Simulation summary

Formula	Space group	Case	Functional	Remark	Energy of the first plasmon for the polarisation of highest conductivity or averaged over polarisations [eV]
Th2BaSe6	No. 71	-	r2SCAN+rVV10, for the best-conducting or the mean polarisation	above a zero of ε1 at 2.29 eV that is too damped to count	10.83
Hg2Fr	No. 74	-	r2SCAN, for the best-conducting or the mean polarisation	above a zero of ε1 at 1.76 eV that is too damped to count	6.12
Ti2CF2	No. 166	-	r2SCAN+rVV10, for the best-conducting or the mean polarisation	above a zero of ε1 at 2.72 eV that is too damped to count	7.82
Al2Cu2Ac	No. 139	-	r2SCAN, for the best-conducting or the mean polarisation	-	12.67
PdHf3N	No. 63	-	r2SCAN+rVV10, for the best-conducting or the mean polarisation	-	15.64
PdAs	No. 225	wavelength: 532, thickness: 10	PBEsol, for the best-conducting or the mean polarisation	above a zero of ε1 at 3.62 eV that is too damped to count	17.79
SnPd2Mg	No. 123	-	r2SCAN, for the best-conducting or the mean polarisation	above a zero of ε1 at 2.40 eV that is too damped to count	11.32
InSb3Te2	No. 164	-	r2SCAN+rVV10, for the best-conducting or the mean polarisation	above a zero of ε1 at 0.20 eV that is too damped to count	15.80